First-principles data

- Mn2Co3Si in P6_3/mmc: PBEsol net spin moment 1.5 μB per atom
- Mn3Ge in P63/mmc, at 12 GPa: SOGGA net spin moment 1.0 μB per atom [observed: Mn3Ge (D0_22, I4/mmm) at ambient pressure: saturation moment per atom 0.23 μB (298 K, composition Mn3.4Ge)]
- MgWCo4Ga2 in P4/mmm: LAK net spin moment 0.4 μB per atom
- CoCu6 in R-3m: PBEsol net spin moment 0.2 μB per atom
- CrSI in Pmmn: v2-sregTM net spin moment 1.0 μB per atom
- CrSiSe3 in R-3: mBJ net spin moment 0.6 μB per atom
- Tl2PuCl6 in P-3m1: HSE06 net spin moment 0.4 μB per atom
- TiFe2Al in P4/mmm, -1.5% biaxial strain in the (100) plane: vdW-DF2 net spin moment 0.1 μB per atom [observed: unstrained TiFe2Al (phase not stated): saturation moment per atom 0.0275 μB (4.2 K)]
- NpH3 in P-3m1, +3.6% biaxial strain in the (0001) plane, other dimensions held: HSE06 net spin moment 0.0 μB per atom
- Co4NiVS8 in R3m: r2SCAN+rVV10 net spin moment 0.2 μB per atom
- Gd4SnPTe2 in P2/m: AM05+U net spin moment 3.5 μB per atom
- FePtPdNi in Pmm2, -3.6% biaxial strain in the (100) plane: PBEsol net spin moment 1.2 μB per atom